Simulation summary

reaction Ti(NH3)Cp2* → Ti(NH3)(Cp)* + (Cp)* on N/Ti-terminated TiN(100); RPBE//rev-vdW-DF2 (remark: this method puts whole depositions too far uphill); reaction energy (each species adsorbed separately): -0.12 eV
amorphous phase of InGaZnO4 (270 K/ps quench), Zn atom (bonded to 5 O at 1.95 to 2.13 Å), defect-free, quenched sample 6; LAK on r2SCAN geometries (remark: such values missed their lab check; a learned potential made the glass); quadrupole coupling C_Q of ⁶⁷Zn: 27.4 MHz
gas-phase reaction CoCp(C2Me2)(CO) → CoCp(CO) + butyne, C2Me2: 2-butyne, butyne: 2-butyne; PBE0-D3(BJ); Co-C distance to the leaving ligand in the reactant: 1.974 Å; total Wiberg-Mayer bond order to the leaving ligand: 0.93; Bader charge on the leaving ligand in the reactant: -0.14 e; electronic dissociation energy to unrelaxed fragments: 166 kJ/mol
polar orthorhombic (Pca21) HfO2 with Sc on 12.5% of the cation sites and compensating vacancies on 3.12% of the O sites, stress-free, one quasi-random Hf28Sc4O62 cell, uniform polarization reversal with oxygen crossing the cation planes, through Pbcm; r2SCAN+rVV10; volume per cation site (at the transition state): 32.64 Å³; calculated band gap (at the transition state): 4.11 eV
amorphous Si3N4 with 4.3 NH2 and 4.3 NH per 100 Å² of surface, reaction C5H7O2* + H2 → Hacac + H* at a full inhibitor layer of acetylacetone (enol) (bound by Hacac + NH2* → C5H7O2* + NH3; 3.4 per nm²), 1.16 nm² cell, gas at 10 Pa; transition-state theory on HSE06-D3(BJ)//r2SCAN+rVV10 (remark: r2SCAN+rVV10 missed its lab check on layers' densities and losses; a higher saddle may lie on the way; its edge-sharing tetrahedra may be unusually reactive; one patch of a glass that a learned potential made; the loss may only thin the layer; the slab has a lower form); log10 of the net rate per site in s⁻¹, ignoring competing reactions (150 °C): -21.3; log10 of the net rate per site in s⁻¹, ignoring competing reactions (250 °C): -16.7; log10 of the net rate per site in s⁻¹, ignoring competing reactions (350 °C): -13.6; log10 of the net rate per site in s⁻¹, ignoring competing reactions (450 °C): -11.4
interstitial N at the (112)[1-10] symmetric tilt grain boundary in C11b MoSi2, 1.22 solute atoms per nm²; RPBE (remark: not checked against measurements); segregation energy from the same sort of site in bulk MoSi2 (negative if bound) (most stable site): -1.23 eV
gas-phase insertion Pt(MeCp)(CH3)3 + SiH2 → Pt(SiH2CH3)(MeCp)(CH3)2; PBE0-D3(BJ)//ωB97X-D3(BJ) (remark: the same calculation in ωB97M-V missed its lab check on activation energies; a lower saddle may exist); activation enthalpy at 298 K (from separated reactants, singlet path): -18.0 kJ/mol
bulk solid phase of GaF3 (R-3c), etch reaction GaF3(s) + 3 CH3OH(g) → Ga(OCH3)3(g) + 3 HF(g); r2SCAN+rVV10; overall reaction energy per atom removed: 3.74 eV
gaseous tetraethoxotitanium (Ti(OEt)4), Ti atom (bonded to 4 O), isolated molecule; r2SCAN ΔSCF on r2SCAN+rVV10 geometries (remark: less sure for a transition metal in a compound); core-level Ti 2p3/2 binding-energy shift (relative to Ti bonded to 4 Cl in gaseous TiCl4): -2.51 eV; initial-state part of the Ti 2p3/2 shift (relative to Ti bonded to 4 Cl in gaseous TiCl4): -2.65 eV; final-state (screening) part of the Ti 2p3/2 shift (relative to Ti bonded to 4 Cl in gaseous TiCl4): 0.14 eV
vacant O site in amorphous In–Ga–Zn oxide (In:Ga:Zn = 2:3:1), 174-atom sample no. 3; HSE06 (remark: a learned potential made the glass; not checked against measurements; the RPA puts such levels lower in energy); transition level below conduction band (+2/0, between each charge's most stable site): -0.07 eV
monoclinic (P21/c) HfO2 with Ta on 6.25% of the cation sites and N on 3.12% of the anion sites, stress-free, one quasi-random Hf30Ta2O62N2 cell; LDA (remark: not checked against measurements); mean optical permittivity: 5.17
tetragonal (P42/nmc) phase of ZrO2 doped with La on 6.25% of cation sites, with 1.56% of the O sites vacant for charge compensation, clamped to the polar phase's (001) plane at -3% biaxial strain, in its own lowest orientation, one quasi-random Zr30La2O63 cell; r2SCAN (remark: not checked against measurements); mean optical permittivity: 5.00
diamond-cubic Ge (Fd-3m), Al on Ge's site next to interstitial O, at the measured lattice, charge -1, atom: O with 1 Al at 1.69 Å and 1 Ge at 1.76 Å, part of the defect; HSE06 ΔSCF on r2SCAN geometries (remark: such values missed their lab check; one k-point can split like atoms by about 0.3 eV); core-level O 1s binding-energy shift (relative to interstitial O at charge 0): -0.61 eV
amorphous Al2O3 film on amorphous InGaZn4O7, In atom (bonded to 5 O at 2.04 to 2.40 Å; 6.6 Å into the amorphous InGaZn4O7 from the interface) in a stack; r2SCAN ΔSCF on HSE06 geometries (remark: atoms' shifts narrowly missed their lab check; one small model of the interface); core-level In 3d binding-energy shift (relative to the mean line inside the amorphous InGaZn4O7): 0.08 eV
amorphous TiO2 with 4.1×10¹⁴ OH/cm², reaction Ru(cymene)(chd) → Ru(cymene)* + chd (Ru(cymene)(chd) = (1,3-cyclohexadiene)(p-cymene)ruthenium), 1.46 nm² cell, gas at 10 Pa; transition-state theory on r2SCAN+rVV10 (remark: this method missed its lab check on sticking probabilities; a higher saddle may lie on the way; a lower path may exist; a spin crossing wasn't calculated; one patch of a glass that a learned potential made; the saddle covers only part of the step; with estimated vibrations); log10 of the net rate per site in s⁻¹, ignoring competing reactions (150 °C): -9.5; log10 of the net rate per site in s⁻¹, ignoring competing reactions (250 °C): -7.6; log10 of the net rate per site in s⁻¹, ignoring competing reactions (350 °C): -6.5; log10 of the net rate per site in s⁻¹, ignoring competing reactions (450 °C): -5.8
monoclinic ZrO2 (P21/c), Nb on Zr's site, in its lowest form at each charge; HSE06 (remark: the supercell may bias an open shell's anisotropy; not checked against measurements); transition level above the valence band top at a hydrostatic volume change of -1.5% (0/-1): 4.548 eV; transition level above the valence band top at a hydrostatic volume change of +1.5% (0/-1): 4.435 eV; transition level above the valence band top at -2% biaxial strain in the (001) plane (0/-1): 4.711 eV; transition level above the valence band top at +2% biaxial strain in the (001) plane (0/-1): 4.310 eV; transition level above the valence band top at -1% strain under uniaxial stress along [100] (0/-1): 4.543 eV; transition level above the valence band top at +1% strain under uniaxial stress along [100] (0/-1): 4.425 eV